Ca4In3Si [Pmm2, no. 25] was studied in r²SCAN, where its elastic constant C44 equals 15.4 GPa, its elastic constant C55 equals 33.9 GPa and its elastic constant C66 equals 38.0 GPa.

Within r²SCAN, Nb2O2F3 [C2/c] is found to have an elastic constant C11 of 231 GPa, an elastic constant C12 of 57.6 GPa, an elastic constant C13 of 56.0 GPa, an elastic constant C22 of 176 GPa, an elastic constant C23 of 97.5 GPa and an elastic constant C33 of 166 GPa.

CaCuMg14O16 [Pmmm, no. 47] was studied in r²SCAN, where its elastic constant C44 equals 139 GPa, its elastic constant C55 equals 131 GPa and its elastic constant C66 equals 142 GPa.

Within r²SCAN, CsAu(NH3) [C2/c] is found to have an elastic constant C44 of 3.8 GPa, an elastic constant C55 of 10.2 GPa, an elastic constant C66 of 4.2 GPa, an elastic constant C15 of -0.4 GPa, an elastic constant C25 of 0.4 GPa and an elastic constant C35 of 0.1 GPa.

Within r2SCAN+U, Nd2Co(SO4)2(TeO3)2 [P-1, no. 2] is found to have an elastic constant C45 of 2.9 GPa, an elastic constant C46 of -4.8 GPa and an elastic constant C56 of 9.0 GPa.

SrMo2O4(AsO4)2 [P21/c] was studied in r²SCAN, where its elastic constant C11 equals 195 GPa, its elastic constant C12 equals 34.7 GPa, its elastic constant C13 equals 41.1 GPa, its elastic constant C22 equals 76.5 GPa, its elastic constant C23 equals 33.8 GPa and its elastic constant C33 equals 95.9 GPa.

Ba6In2NF [Fm-3m] was studied in r2SCAN+rVV10, where its elastic constant C11 equals 47.0 GPa, its elastic constant C12 equals 22.8 GPa and its elastic constant C44 equals 17.8 GPa.

AgCu2O4 [P-1, no. 2] was studied in r²SCAN, where its elastic constant C45 equals 11.4 GPa, its elastic constant C46 equals -2.7 GPa and its elastic constant C56 equals 2.1 GPa.

Within r2SCAN+rVV10, C20H24N2O10 [P-1, no. 2] is found to have an elastic constant C45 of 6.8 GPa, an elastic constant C46 of -0.3 GPa and an elastic constant C56 of -2.0 GPa.

LaFeCN [P4/nmm, no. 129] was studied in r²SCAN, where its elastic constant C11 equals 255 GPa, its elastic constant C12 equals 189 GPa, its elastic constant C13 equals 70.4 GPa, its elastic constant C33 equals 309 GPa, its elastic constant C44 equals 73.0 GPa and its elastic constant C66 equals 153 GPa.

Within r2SCAN+U, Mg30NiVO32 [P4/mmm, no. 123] is found to have an elastic constant C11 of 318 GPa, an elastic constant C12 of 94.4 GPa, an elastic constant C13 of 94.5 GPa, an elastic constant C33 of 318 GPa, an elastic constant C44 of 150 GPa and an elastic constant C66 of 150 GPa.

Within r2SCAN+rVV10, Li2C5O5·2H2O [C2/c, no. 15] is found to have an elastic constant C46 of 2.0 GPa.